Simulation summary

Calculations on the band of the bend of OH bonded to Al (the higher in wavenumber of 2 such; one mode per cell) at the reacting site before the step Al-O-H* + Hf(NMe2)4 → Al-O-Hf(NMe2)3* + HNMe2 (earlier: AlMe3 monomer binds at O-H and loses Me as CH4, then H2O replaces the grafted group's Me with OH, releasing CH4 (twice)) on α-cristobalite SiO2(101) with 4.9 single silanols per nm² (1.6 nm² cell) with PBEsol (remark: such values missed their lab check in r2SCAN+rVV10; less sure, as it couples to atoms that were held) yield a harmonic vibrational frequency of 692 cm^-1.